{"formula": "NaGaTi2O6", "sg": "Pmm2", "xc": "DFT (r2SCAN)", "density [g/cc]": 3.71, "ΔE vs. competing phases [meV/atom]": 53, "cohesion energy [eV/atom]": 5.82}
{"formula": "BaZnF4", "sg": "No. 36", "xc": "r2SCAN+rVV10", "density [g/cc]": 5.33, "ΔE vs. competing phases [meV/atom]": 6, "cohesion energy [eV/atom]": 4.69}
{"formula": "Cs2NaGaH6", "sg": "No. 225", "xc": "DFT (PBEsol)", "density [g/cc]": 4.00}
{"formula": "SrEu2HgSe4", "sg": "No. 65", "xc": "r2SCAN+rVV10", "density [g/cc]": 6.71, "ΔE vs. competing phases [meV/atom]": 88, "cohesion energy [eV/atom]": 4.03, "N(E_F) [per eV per atom]": 0.82}